- C₆H₈Li₂O₁₀S₂ (#2): r2SCAN + SOC valence-band spin-splitting energy 0.00 meV, valence-band spin-splitting coefficient α 0.00 eV Å, SOC-induced conduction-band spin splitting 0.00 meV, coefficient α of the linear-in-k spin splitting in the conduction band 0.00 eV Å
- Ti₂TaNbC₄ (#10): r2SCAN average QTAIM charge of Ti 1.78 e, average QTAIM charge of Ta 2.04 e, average QTAIM charge of Nb 1.88 e, average QTAIM charge of C -1.87 e
- SrScO(BO₃) (#62): r2SCAN shifted to the HSE06 gap static refractive index n(0) 1.77, electronic dielectric constant 3.14, real refractive index (589 nm) 1.79, zero-frequency electronic birefringence Δn(0) 0.022, birefringence at a wavelength of 589 nm 0.023, Abbe number V_d 51
- Sr2MnNpO6 (P21/c): r2SCAN+U site-projected magnetic moment of Mn 4.08 μB, site-projected magnetic moment of Np 1.37 μB
- PdAgZn2 (Fm-3m): r2SCAN C11 144 GPa, C12 130 GPa, C44 72.0 GPa
- Cu₅Au (#65): r2SCAN mean Bader basin volume V_Bader of Cu 11.4 Å³, mean Bader basin volume V_Bader of Au 18.0 Å³
- Zr₂Ni₄GaSb (#164): r2SCAN zirconium 4d occupation number per atom 3.1, barycentre of the filled part of the Zr 4d band referenced to the Fermi energy -2.52 eV, nickel 3d occupation number per atom 8.9, barycentre of the filled part of the Ni 3d band referenced to the Fermi energy -2.13 eV, gallium 4s occupation number per atom 1.2, barycentre of the filled part of the Ga 4s band referenced to the Fermi energy -7.23 eV
- ordered Ti₃In₀.₂₅Ga₀.₇₅ (#47): r2SCAN largest sphere-integrated spin magnetic moment 0.63 μB
- K2NaGaAs2 (Ibam): r2SCAN+rVV10 V_zz(K) -1.55 ×10²¹ V/m², EFG asymmetry (K) 0.04, magnitude of the K quadrupole coupling constant 2.25 MHz, highest NQR transition frequency for K 1.13 MHz, V_zz(Na) 1.05 ×10²¹ V/m², EFG asymmetry (Na) 0.24
- C₆H₁₆Cl₆N₄O₄Re (#2): r2SCAN+rVV10 calculated minimum direct energy gap 2.53 eV, calculated electronic band gap E_g with SOC included 1.82 eV
- Sc₆O₅N (#12): r2SCAN Im ε_inter at ħω = 3 eV 0.94, Im ε_inter at ħω = 5 eV 0.66
- MoCr₂B₄ (#71): r2SCAN (ρλ)_max (worst transport axis) 22.1 ×10⁻¹⁶ Ω m²
- ZrBr₂Cl₂ (#13): r2SCAN+rVV10 average QTAIM charge of Zr 2.32 e, average QTAIM charge of Br -0.50 e, average QTAIM charge of Cl -0.66 e
- Sr₂Zn(SeO₃)₃ (#2): r2SCAN + SOC r2SCAN+SOC band gap 4.41 eV
- V6MoFe (P4/mmm): r2SCAN normalized volume derivative of the magnetic moment, (V/M)(dM/dV) 7.52, bulk modulus under hydrostatic loading 159 GPa
- Rb₃HgZn₂F₉ (#164): HSE06 calculated minimum direct energy gap 4.59 eV, calculated electronic band gap E_g with SOC included 4.18 eV, calculated minimum direct band gap with spin-orbit coupling 4.53 eV